crystal  symmetry  case  theory  remark  result
one W atom on free-standing monolayer 1H-WSe2 with one W vacancy  -  -  r2SCAN+rVV10  this method missed its lab check  E_ads at the most favorable site, referenced to the isolated atom, positive for binding 13.92 eV; formation energy at the most stable site, referenced to bulk W -5.56 eV; lowest-energy-site energy with respect to an adatom on the pristine monolayer -12.73 eV
Cu  No. 225  Ag_Cu–Cl_Cu defect pair, 108-site supercell, 2.82 Å apart, on lattice sites 2.53 Å apart, sharing no host neighbours  r²SCAN  this method missed its lab check on indium's pairs in Cu and Ag  E_bind (> 0 attractive, < 0 repulsive) 0.117 eV